Compound & Space group & System & Theory & Result & experiment \\
\hline
monoclinic Ti₄BN₂ & No. 12 & (31-1)-oriented surface & r²SCAN & surface energy σ 1.78 J m-2 & - \\
CuAu-type InGaP₂ & - & - & HSE & calculated minimum direct band gap 1.76 eV; calculated band gap with SOC 1.72 eV & Ga0.5In0.5P (alloy, F-43m): band gap = 1.9 eV (298 K, direct, disordered, lattice-matched to GaAs, spectroscopic ellipsometry), band gap = 1.85 eV (direct) \\
orthorhombic V₁₆Se₁₅Cl & No. 42 & - & r²SCAN & ρ_calc 5.72 g/cm³; energy above the lowest-energy combination of other phases 59 meV per atom; cohesive energy 4.58 eV atom⁻¹ & - \\
MnFeGaO4 & Imma & - & r2SCAN+U & ρ_calc 5.30 g/cm³; energy above the lowest-energy combination of other phases 8 meV per atom & - \\